Calculated properties

r2SCAN+D4 run on CdI2-type hafnium(IV) selenide finished: density = 7.24 g/cm³, energy above competing phases = -222 meV/atom; vs observed: density 7.46 g/cm³
DFT-r2SCAN run on Ba6PtAg (C2), (001) surface finished: work function = 2.39 eV
Boltzmann equation in the hybrid HSE06, with Ca's mass set to 87.6 run on Ruddlesden–Popper Ca3Mn2O7 (No. 36), temperature: 300, grain: 50, mass of: Ca, mass: 87.6 (remark: without scattering by spins) finished: lattice thermal conductivity along b at 300 K by the Boltzmann equation in HSE06, with one element's mass changed = 3.96 W/(m K), lattice thermal conductivity along c at 300 K by the Boltzmann equation in HSE06, with one element's mass changed = 4.37 W/(m K), mean lattice thermal conductivity in grains of 50 nm at 300 K by the Boltzmann equation in HSE06, with one element's mass changed = 2.50 W/(m K)
DFT-r2SCAN run on hexagonal UHSe (No. 187) finished: net moment = 1.00 μB/atom
DFT-r2SCAN run on monoclinic RuIr2Te6 (No. 12) finished: bulk modulus = 96 GPa
DFT-r2SCAN run on hexagonal InGaO3 (No. 194) finished: electronic permittivity by r2SCAN = 4.09
DFT-r2SCAN run on tetragonal Li2MnPt9 (No. 123) finished: energy of formation = -0.47 eV/atom
r2SCAN+rVV10 run on tetragonal Ba4Zr3O10 (No. 139) finished: net moment = 0.00 μB/atom
DFT-r2SCAN run on monoclinic SrSn3O2F10 (No. 12) finished: density = 4.81 g/cm³, energy above competing phases = -35 meV/atom, cohesive energy = 4.50 eV/atom
r2SCANh run on cubic boron monoarsenide (No. 216) finished: net moment = 0.00 μB/atom
the Bethe-Salpeter equation for an X-ray absorption spectrum (on r2SCAN's bands) run on cubic RhPSe (No. 198) finished: cross-section at the first peak of the P K edge by the Bethe-Salpeter equation = 0.55 Mb
G0W0 from r2SCAN run on orthorhombic V2B3 (No. 63) finished: lifetime of electrons at 2 eV by G0W0 = 5.2 fs, inelastic mean free path of electrons at 2 eV by G0W0 = 1.15 nm, inelastic mean free path of electrons at 5 eV by G0W0 = 0.4 nm, lifetime of holes at 2 eV by G0W0 = 8.5 fs, inelastic mean free path of holes at 2 eV by G0W0 = 2.3 nm
DFT-r2SCAN run on orthorhombic Sc2GaAs (No. 63) finished: shear modulus = 53 GPa, Young's modulus = 132 GPa
r2SCAN+U run on triclinic NiV3O8 (No. 1) finished: energy of formation = -2.15 eV/atom
DFT-r2SCAN run on TiWB2 (Amm2) finished: bulk modulus = 294 GPa
DFT-r2SCAN run on orthorhombic ScGa2 (No. 74) finished: net moment = 0.00 μB/atom
a model fitted to full electron-phonon transport (PBEsol, on bands fitted to HSE06's) run on monoclinic BaCaBr4 (No. 13) finished: best power factor with electrons, as a mean over directions, by a model fitted to full matrix elements = 1.6 μW/(cm K²)
HSE06 with spin-orbit coupling where it matters, at 300 K run on monoclinic Sr2AuTaO6 (No. 11) finished: density-of-states mass of the holes in HSE06 = 10.78 mₑ
r2SCAN, Reuss's bound at 300 K run on cubic Pt2Sc2O7 (No. 227) finished: Reuss bulk modulus at 300 K by r2SCAN = 217.1 GPa
r2SCAN+rVV10 run on Sc3ZrCu2 (Fd-3m) finished: density = 5.08 g/cm³, energy above competing phases = 17 meV/atom, cohesive energy = 4.65 eV/atom, states at Fermi level = 0.51 per eV per atom
DFT-HSE06 run on wurtzite magnesium telluride, temperature: 300 finished: lattice thermal conductivity in its best direction at 300 K by the Boltzmann equation in HSE06 = 17.28 W/(m K), mean lattice thermal conductivity with one isotope of each element at 300 K by the Boltzmann equation in HSE06 = 16.00 W/(m K), share of the heat-carrying phonons' scattering that is by four-phonon collisions at 300 K by the Boltzmann equation in HSE06 = 20.1 %, free path beyond which half of the heat is carried at 300 K by the Boltzmann equation in HSE06 = 128.8 nm, lattice thermal conductivity along a at 300 K by the Boltzmann equation in HSE06 = 14.26 W/(m K), lattice thermal conductivity along b at 300 K by the Boltzmann equation in HSE06 = 14.26 W/(m K)
r2SCAN+U run on rhombohedral Ba3NiO4 (No. 148) finished: largest atomic moment = 1.47 μB, magnetisation = 0.00 T, lead of parallel spins over the best other order = -1 meV per magnetic atom
r2SCAN+rVV10 run on orthorhombic MgZnS2 (No. 33), temperature: 300 finished: lattice thermal conductivity in its best direction at 300 K by the Boltzmann equation in r2SCAN = 13.60 W/(m K), mean lattice thermal conductivity with one isotope of each element at 300 K by the Boltzmann equation in r2SCAN = 13.32 W/(m K), share of the heat-carrying phonons' scattering that is by four-phonon collisions at 300 K by the Boltzmann equation in r2SCAN = 8.8 %, free path beyond which half of the heat is carried at 300 K by the Boltzmann equation in r2SCAN = 199.6 nm, lattice thermal conductivity along a at 300 K by the Boltzmann equation in r2SCAN = 12.37 W/(m K), lattice thermal conductivity along b at 300 K by the Boltzmann equation in r2SCAN = 12.72 W/(m K)
GW (G0W0 from r2SCAN) run on monoclinic TiPN3 (No. 15) finished: calculated band gap = 1.64 eV